Calculated properties

Task: estimate the r2SCAN+rVV10 result for K4Ce3AgS8 (space group R-3m, no. 166).
Answer: magnetization 0.028 T and spin polarisation at the Fermi level 100 %

Q: What does r2SCAN+rVV10 give for C12H20CoN10O6 (space group P-1, no. 2)?
A: The magnetization is 0.077 T.

Q: What does r2SCAN meta-GGA give for BaSrRh2Sn2 (space group P4mm, no. 99)?
A: The magnetization is 0.025 T and the spin polarisation at the Fermi level is 23 %.

Q: What does r2SCAN+U give for BaPu(BO3)2 (space group R-3, no. 148)?
A: The magnetization is 0.32 T.

Task: estimate the r2SCAN+U result for NiSb3(PO4)6 (space group R3).
Answer: magnetization 0.080 T

Task: estimate the r2SCAN meta-GGA result for Ca2Fe5B4 (space group Fmmm, no. 69).
Answer: magnetization 0.36 T and spin polarisation at the Fermi level 58 %

Q: What does r2SCAN+U give for SrNi3Pd4O12 (space group Im-3, no. 204)?
A: The magnetization is 0.32 T and the spin polarisation at the Fermi level is 77 %.

Task: estimate the r2SCAN meta-GGA result for MoFeRhPt (space group I-4m2, no. 119).
Answer: magnetization 0.51 T and spin polarisation at the Fermi level -29 %